First-principles data

Ca₂LaFeO₆ (R-3, no. 148), under biaxial strain of -2.4% in the (0001) plane / PBE+U / calculated bandgap energy 0.85 eV
Ge₂SbInO₅ (P3m1, no. 156) / rev-vdW-DF2 / calculated bandgap energy 0.00 eV
Sc2In3AlN6 (Pm), +2% uniaxial strain along [100] / SCAN / calculated bandgap energy 2.03 eV
B1 lead sulphide / AM05 / calculated bandgap energy 0.42 eV; vs experiment: band gap 0.4 eV (galena)